Q: What does r²SCAN give for orthorhombic gallium aluminum phosphide GaAl2P3 (space group Imm2, no. 44)?
A: The magnetic moment is 0.0 μB/atom.

Q: What does HSEsol give for orthorhombic barium tungsten nitride Ba3WN4 (space group Pbca, no. 61)?
A: The magnetic moment is 0.0 μB/atom.